Simulation summary

Q: What does DFT (PBEsol) give for FeCo2Ni (P4/mmm)?
A: The longitudinal sound velocity vl (polycrystalline) is 6.401 km s⁻¹, the polycrystalline transverse sound velocity is 3.430 km s⁻¹ and the ΘD (elastic) is 519.4 K.